LaZr2Ir2 in I4/mmm, no. 139 / PET-OMat-S (machine-learned potential) / elastic constant C44 16.04 GPa / ν (Hill average) 0.387 / longitudinal wave speed c_L in a polycrystal 3.958 km s⁻¹ / transverse sound velocity v_t of the polycrystalline aggregate 1.697 km s⁻¹ / Debye temperature from elastic constants 200.6 K
Pb3Si4C2Ge5 in R3m, no. 160 / PET-OMAD-S (machine-learned potential) / elastic constant C44 19.01 GPa / ν (Hill average) 0.368 / longitudinal wave speed c_L in a polycrystal 3.877 km s⁻¹ / transverse sound velocity v_t of the polycrystalline aggregate 1.773 km s⁻¹ / Debye temperature from elastic constants 213.8 K